RbTlCuNbOTe₃ [P2₁/c] / HSE06 / calculated smallest direct gap 2.01 eV / bandgap calculated with spin–orbit coupling (SOC) 1.79 eV